Simulation summary

| Compound | Symmetry | System | Method | Remark | Result |
|---|---|---|---|---|---|
| ordered Hf$_{0.875}$Zr$_{0.125}$C | P4/mmm | S$_\text{C}$ center (site 1 of 4), 6.25% S doping | PBE | - | a-axis length 4.691 Å; c lattice constant 9.381 Å; average distance from the impurity site to the 6 nearest atoms 2.471 Å; atomic volume change ΔΩ/Ω$_{0}$ 2.358 % |
| InScN2 | P3m1 | neutral N vacancy (next to 1 In and 3 Sc), under -1% of biaxial strain in the (0001) plane, 36-atom cell | PBEsol | - | average outward breathing displacement of the defect's nearest neighbours -0.030 Å; maximum atomic displacement in the host lattice 0.236 Å |
| NaCl-type YSb | - | (1 1 0) face, 8.7 Å slab | PBEsol | - | DOS within ~0.2 eV of E$_{F}$ 0.246 states/eV per atom |
| Cl1 N1 Sr2 | R-3m | C$_\text{N}$ center, biaxial ε$_{∥}$ = +1% on (0001), doping level 1/7 | PBEsol | doubtful | max. atomic spin moment m$_{s}$ 0.569 μ_B |
| ordered KCd$_{0.5}$Zn$_{0.5}$Bi | P-6m2 | (11-20) face, 4.8 Å slab | HSE06 | - | conduction band minimum below the vacuum level 2.4 eV |
| LaNiZn | P-62m | (10-10) surface, 18.9 Å film | LDA | doubtful: it includes the strain energy of another functional's geometry | surface energy per unit area 1.4 J m-2 |
| Cr2 N3 P1 W2 | P3m1 | - | PET-OMat-S (machine-learned potential) | - | bulk modulus 237 GPa |
| Hf1 Nb1 O4 | I4$_{1}$/a | (0 0 1) face, 10.4 Å slab | PBE | - | surface energy per unit area 0.9 J m-2 |
| ordered Ge$_{0.1}$Si$_{0.9}$ | R3m | - | LDA | - | computed largest spacing between adjacent energy levels near the Fermi level 0.427 eV; computed highest occupied to lowest unoccupied eigenvalue gap 0.427 eV |
| ordered Ge$_{0.5}$Si$_{0.5}$O$_{2}$ | Cmmm | Al$_\text{Si}$ center, sublattice concentration 1/8 | r2SCAN | - | computed largest spacing between adjacent energy levels near the Fermi level 4.060 eV; computed highest occupied to lowest unoccupied eigenvalue gap 0.000 eV |
| hexagonal La2O3 | P-3m1 | (10-11) surface, 8.9 Å film | PBEsol | - | ionization potential 2.4 eV |
| ordered Mg$_{0.5}$Zn$_{0.5}$I$_{2}$ | P2/m | - | LDA | - | volume per atom 30 Å³/atom |